Simulation summary

We ran r²SCAN+rVV10//rev-vdW-DF2 on the reaction of gaseous MoF5 with 13/12 Si3H8(g) to give solid MoSi2, 5/4 SiF4(g) and 13/3 H2(g) (remark: this method missed its lab check, putting depositions too far uphill) and found that its reaction energy without zero-point or thermal corrections is -8.11 eV, its reaction free energy at 200 °C with each gas at 1 bar is -9.51 eV, its reaction free energy at 300 °C with each gas at 1 bar is -9.77 eV and its reaction free energy at 400 °C with each gas at 1 bar is -10.03 eV. We ran r2SCAN meta-GGA on an O atom (bonded to 1 In, 1 Ga and 1 Zn at 1.80 to 2.19 Å) in low-density amorphous InGaZnO4 (5.24 g/cm³) (no defects, quench #5) (remark: such values missed their lab check; a learned potential made the glass) and found that its nuclear quadrupole coupling constant C_Q of ¹⁷O is -3.40 MHz and its asymmetry parameter of the nuclear quadrupole interaction is 0.75. We ran r2SCAN meta-GGA on the O–vacancy complex (O_C–V_C) in B1 TiC (at the lowest point of the migration energy curve) (remark: a rival form or path lies close; not checked against measurements) and found that its minimum principal component of the elastic dipole tensor (positive = expansive) is -0.9 eV, its P2, elastic dipole tensor eigenvalue with P1 ≤ P2 ≤ P3 (positive for expansion) is -0.3 eV and its largest principal value of the elastic dipole tensor (positive for lattice expansion) is 0.4 eV. When a short-circuited capacitor of tetragonal P4mm BaTiO3(001) with VN(001) electrodes (17 cation planes thick, ending in TiO2, rock-salt VN strained to fit the film, abrupt single-domain model) is calculated with LDA on r²SCAN+rVV10 geometries (remark: the same calculation in HSE06 missed its lab check; carriers spilled into the film in r2SCAN+rVV10, so barriers and fields reflect a pinned band edge, not the interface), the Φn (P pointing away from the interface) is -0.13 eV, the n-type Schottky barrier with polarisation pointing towards the interface is -0.24 eV, the hole Schottky barrier height with polarization pointing away from the interface is 1.90 eV and the depth of the valence-band maximum below the electrode Fermi level (P toward the interface) is 2.01 eV. When the gas-phase dissociative electron attachment e⁻ + OsOCl4 → OsCl4 + O⁻ is calculated with ωB97M-V//ωB97X-D3(BJ) (remark: not checked against measurements; a ground state's spin is unsure), the thermochemical threshold at 0 K is 2.99 eV. When a surface Si atom (bonded to Cl, Si and 2 Ge; 2.1 Å below the surface's top heavy atom; one of 2 alike) of (2×1)-reconstructed Si0.5Ge0.5(100) with each dimer atom capped by a single Cl is calculated with r²SCAN on r²SCAN+rVV10 geometries (remark: one random arrangement of the alloy), the ground-state Bader charge of Si is 0.92 e and the final-state Bader charge of Si, including the core-hole charge is -0.06 e. We ran transition-state theory on optB88-vdW//r²SCAN+rVV10 on H2 adsorbed on clean NiAl (110) facet (surface cell area 0.92 nm², p = 10 Pa) (remark: not checked against measurements) and found that its log10 of the equilibrium site occupancy (fraction of sites) by the intact molecule at 250 °C, neglecting reactions is -11.6. When Al on Ir's site paired with one Ir vacancy in IrAl (Pm-3m) is calculated with r²SCAN + transition-state theory with r²SCAN vibrations (remark: this method missed its lab check on diffusion in compounds), the log10(D_defect / cm² s⁻¹) at 300 °C is -37.1. When the gas-phase reaction Ge(NMe2)4 + H2O → Ge(NMe2)3(OH) + HNMe2 is calculated with ωB97M(2)//PBE0-D3(BJ) (remark: not checked against measurements), the ΔH_rxn at 298 K is -20.9 kJ/mol. When near-interfacial V_O in an amorphous Al2O3/In3GaZn2O8 bilayer, both layers amorphous (in the amorphous Al2O3, 2.2 Å away from interface 1) is calculated with r2SCAN meta-GGA (remark: one site in one model; one charge is only metastable; the same calculation in HSE06 missed its lab check), the ε(+1/0) − E_VBM, a-In3GaZn2O8 is 1.78 eV. We ran rev-vdW-DF2//r²SCAN+rVV10 on NF3/a-SiO2 (dried surface, strained exposed Si, 1.4 free OH nm⁻²) (molecularly adsorbed at 0.69 per nm²) (remark: the same calculation in r2SCAN+rVV10 missed its lab check; one small patch, and a learned potential made the glass; the surface is metastable, as it has a lower form; at best metastable, as a reacted form is lower in r2SCAN+rVV10) and found that its adsorption energy E_ads (negative = exothermic) is -0.25 eV. We ran DD-PBE0 on HSE06 geometries on F on O's site in HfZrO4 (Pc) (polar orthorhombic phase, Hf and Zr in alternate (001) planes, charge 0, spin 1/2, on the O site with 1 Hf and 2 Zr at a mean 2.11 Å, about C1 symmetry, nucleus: Hf with 7 O at 2.05 to 2.25 Å, 3.25 Å from the atom with the most spin) and found that its net unpaired spin inside the atomic Voronoi polyhedron is 0.071 electrons. We ran r²SCAN+rVV10 on a shorted capacitor of tetragonal (P4mm) BaTiO3 (001) between Pd(001) electrodes (17 cation planes thick, ending in TiO2, fcc Pd strained to fit the film, abrupt single-domain model) (remark: not checked against measurements) and found that its lower principal misfit strain in the electrode fitted to the film (+ tensile, − compressive) is 1.7 % and its major principal strain imposed on the electrode to fit the film (positive in tension) is 1.7 %. When an adsorbed Ag2 cluster on otherwise adsorbate-free wurtzite ZnO(10-10) (putative global minimum, unreacted with the surface) is calculated with GGA-PBEsol (remark: the same calculation in r2SCAN+rVV10 missed its lab check), the average adatom–adatom binding energy per atom of the cluster, isolated-adatom reference (positive = attractive) is 0.82 eV, the energy cost of splitting off one atom as an isolated adatom is 1.64 eV, the E_f/atom, referenced to the bulk metal is 1.08 eV and the binding energy per atom relative to free atoms (positive = bound) is 2.01 eV. When a vacancy of P beside a vacancy of P across the layer in free-standing monolayer phosphorene is calculated with rev-vdW-DF2 (remark: depends on the cell's size; not checked against measurements), the formation energy when neutral (from black P) is 2.10 eV and the formation energy when neutral (with P from the monolayer itself) is 2.30 eV. We ran PBE0-D3(BJ)//ωB97X-D3(BJ) on the gas-phase DI channel e⁻ + MoSF → 2e⁻ + MoF⁺ + S (remark: not checked against measurements) and found that its thermochemical threshold at 0 K is 12.53 eV. We ran DD-PBE0 on r²SCAN geometries on an extra Mg atom in porous OSG (SiCOH) with CH3:Si = 2:3 (charge +1, Fermi level at the gap centre, ⟨lowest-energy site⟩ averaged over the simulation cells) (remark: not checked against measurements; the glass is a bond-switching model) and found that its solution energy referenced to the isolated Mg atom is -1.35 eV. We ran HSE06 hybrid DFT on ZrCo3B2 (P6/mmm) (at the r2SCAN equilibrium geometry) (remark: the lattice has imaginary phonons at 295 K in one or more functionals) and found that its ρ₀λ product along a (constant mean free path approximation) is 28.6 ×10⁻¹⁶ Ω m², its resistivity–mean free path product for transport along c, constant-λ approximation is 6.17 ×10⁻¹⁶ Ω m² and its ρλ product (constant mean free path, from the direction-averaged conductivity) is 12.9 ×10⁻¹⁶ Ω m². We ran RPBE//r²SCAN+rVV10 on the reaction CHO2* + H2O → HCOOH + OH* at a full inhibitor layer of HCOOH (bound by HCOOH → CHO2* + ½ H2; 7.6 per nm²) on clean ruthenium (0001) surface (1.57 nm² supercell) (remark: r2SCAN+rVV10 missed its lab check on layers' densities and losses; other bonds change too) and found that its E(adsorbed products) − E(separated reactants) is 0.76 eV, its reaction energy from the separated reactants to the separated products is 0.01 eV and its desorption energy of the gaseous by-product is -0.75 eV. When the gas-phase reaction SnCl3(NHEt) → SnHCl3 + HN=CHMe is calculated with ωB97M-V//PBE0-D3(BJ) (remark: not checked against measurements), the ΔH_rxn at 298 K is 93.7 kJ/mol, the Gibbs free energy change of the reaction at 298 K and 1 bar is 45 kJ/mol, the Gibbs free energy change of the reaction at 500 K and 1 bar is 10 kJ/mol and the Gibbs free energy change of the reaction at 700 K and 1 bar is -25 kJ/mol. We ran r2SCAN meta-GGA on interstitial O in amorphous In-Ga-Zn oxide (In:Ga:Zn = 3:2:1) (charge 0, as a peroxide ion, with O bonded to Ga at 1.89 Å, Ga at 2.06 Å, and O bonded to Ga at 2.08 Å, In at 2.15 Å, In at 2.34 Å) (remark: a learned potential made the glass) and found that its length of the O-O bond is 1.448 Å, its highest harmonic vibrational frequency of the defect atoms (host fixed) is 938 cm^-1 and its ⟨q_Bader⟩ of those O atoms is -0.71 e. When the gas-phase dissociation SiMe2(NC4H8) → SiMe(NC4H8) + CH3 (ligand: pyrrolidino) is calculated with PBE0-D3(BJ)//ωB97X-D3(BJ) (remark: not checked against measurements), the 0 K bond dissociation energy is 2.17 eV. We ran r²SCAN+rVV10 on monoclinic (P21/c) HfO2 with Y on 12.5% of the cation sites and Ta on 12.5% of the cation sites (stress-free, one quasi-random Hf24Y4Ta4O64 cell) and found that its theoretical density is 9.590 g/cc and its effective polar phonon frequency ω_eff is 336 cm^-1. We ran r2SCAN meta-GGA on W on Ga's site with added F near the interface of amorphous SiO2 on amorphous InGaZnO4 (model 2) (4.0 Å into the amorphous InGaZnO4 from interface 1) (remark: one site in one model; includes a wider rearrangement of the stack; an unsure charge correction; not checked against measurements) and found that its fluorine binding energy with respect to interstitial F 7.0 Å into amorphous InGaZnO4 (positive = bound), Fermi level at the valence-band maximum of amorphous InGaZnO4 is 0.42 eV, its Eb (positive if bound) vs. interstitial F 7.0 Å into amorphous InGaZnO4, EF at mid-gap of amorphous InGaZnO4 is 0.96 eV and its fluorine binding energy with respect to interstitial F 7.0 Å into amorphous InGaZnO4 (positive = bound), Fermi level at the conduction-band minimum of amorphous InGaZnO4 is 0.96 eV.